harmonic transition-state theory on RPBE//rev-vdW-DF2 gives the reaction Rh(Me-amd)* + O* → Rh* + CH3NC(CH3)(O)NCH3* on Rh(111) (Me-amd: N,N'-dimethylacetamidinate) (remark: the saddle is only one stage's, and another may be higher; the barrier may be too low, as DFT didn't follow the whole path; DFT didn't follow the whole path) a log10 of the forward reaction rate per site in s⁻¹ at unit coverages and 200 °C of -0.5, a log10 of the forward reaction rate per site in s⁻¹ at unit coverages and 300 °C of 1.7 and a log10 of the forward reaction rate per site in s⁻¹ at unit coverages and 400 °C of 3.2.

harmonic transition-state theory on r2SCAN+rVV10//rev-vdW-DF2 predicts that the reaction SiCl3OC(CH3)(CHC(CH3)(O))* → acac* + SiCl3* on Ni/Si-terminated NiSi(111) (acac: acetylacetonate) (remark: the same calculation in rev-vdW-DF2 missed its lab check on barriers; a lower, chelated state may have been missed; only an estimate, as no saddle converged) has a lg(k_fwd/s⁻¹) at 200 °C of 0.2, a lg(k_fwd/s⁻¹) at 300 °C of 2.4 and a lg(k_fwd/s⁻¹) at 400 °C of 4.0.